{"formula": "Al2O3 on GaN(0001)", "case": "interstitial H (charge +1; 1.3 Å into the GaN from the interface at the Ga face (0001) of GaN; nearest its centre are H at 0.0 Å, N at 1.0 Å and Ga at 2.1 Å) in a stack", "xc": "PBEsol on HSE06 geometries", "remark": "atoms' shifts narrowly missed their lab check; one small model of the interface; the glass has partly ordered", "defect-induced initial-state ΔEB(N 1s) for one atom at a distance of 1.0 Å from the defect center [eV]": 0.60, "defect-induced initial-state ΔEB(Ga 2p) for one atom at a distance of 2.1 Å from the defect center [eV]": 0.87, "defect-induced initial-state ΔEB(Ga 2p) for one atom at a distance of 2.4 Å from the defect center [eV]": 0.33, "initial-state Ga 2p BE shift due to the defect for the atom with the lower of 2 distinct values 2.5 Å from its center [eV]": 0.32, "defect-induced Ga 2p XPS binding energy shift in the initial-state approximation for the one atom of the higher-valued of 2 types located 2.5 Å from the center of the defect [eV]": 0.38, "defect-induced initial-state ΔEB(N 1s) for one atom at a distance of 2.5 Å from the defect center [eV]": 0.45}
{"formula": "Si₃N₄/Si(111)", "case": "N vacancy (charge -1; 1.2 Å into the amorphous Si3N4 from the interface; nearest its centre are Si at 1.6 Å, Si at 1.7 Å and Si at 2.1 Å) in a stack", "xc": "PBEsol on HSE06 geometries", "remark": "atoms' shifts narrowly missed their lab check; one small model of the interface", "defect-induced N 1s XPS binding energy shift in the initial-state approximation for the one atom of the higher-valued of 2 types located 3.5 Å from the center of the defect [eV]": -0.21, "defect-induced initial-state ΔEB(Si 2p) for one atom at a distance of 3.7 Å from the defect center [eV]": -0.41, "defect-induced initial-state ΔEB(N 1s) for one atom at a distance of 3.7 Å from the defect center [eV]": -0.09, "defect-induced initial-state ΔEB(N 1s) for one atom at a distance of 3.8 Å from the defect center [eV]": -0.10}
{"formula": "GaN(0001) with an overlayer of Al₂SiO₅", "case": "Ga dangling bond (backed by three N) with Ge in place of the Ga (charge +1; spin moment 1 μB; 0.9 Å into the GaN from the interface at the Ga face (0001) of GaN; nearest its centre are Ge at 0.0 Å, N at 1.9 Å and N at 1.9 Å) in a stack", "xc": "PBEsol on HSE06 geometries", "remark": "atoms' shifts narrowly missed their lab check; one small model of the interface", "defect-induced initial-state ΔEB(N 1s) for one atom at a distance of 3.3 Å from the defect center [eV]": 0.45, "mean defect-induced chemical shift of the gallium 2p binding energy (initial state, 2 atoms at 3.3 Å from the defect centre) [eV]": 0.48, "defect-induced initial-state ΔEB(O 1s) for one atom at a distance of 3.6 Å from the defect center [eV]": 0.38, "defect-induced initial-state ΔEB(O 1s) for one atom at a distance of 3.7 Å from the defect center [eV]": 0.41}
{"formula": "Al₀.₂₅Ga₀.₇₅N capped with Si₃N₄ on its polar surfaces", "case": "N dangling bond (backed by two Al and one Ga) (charge -1; 0.9 Å into the Al0.25Ga0.75N from the interface at the N face (000-1) of Al0.25Ga0.75N; nearest its centre are N at 0.0 Å, Al at 1.8 Å and Al at 1.8 Å) in a stack", "xc": "PBEsol on HSE06 geometries", "remark": "atoms' shifts narrowly missed their lab check; one small model of the interface", "defect-induced initial-state ΔEB(N 1s) for one atom at a distance of 0.0 Å from the defect center [eV]": -2.24, "mean defect-induced chemical shift of the aluminum 2p binding energy (initial state, 2 atoms at 1.8 Å from the defect centre) [eV]": -0.95, "defect-induced initial-state ΔEB(Ga 2p) for one atom at a distance of 1.8 Å from the defect center [eV]": -0.93, "defect-induced initial-state ΔEB(Ga 2p) for one atom at a distance of 2.9 Å from the defect center [eV]": -0.52, "defect-induced N 1s BE shift without final-state effects (mean of 2 atoms 3.0 Å from the defect center, lower signed value of the 2 site types there) [eV]": -0.56, "defect-induced N 1s XPS binding energy shift in the initial-state approximation for the one atom of the higher-valued of 2 types located 3.0 Å from the center of the defect [eV]": -0.48}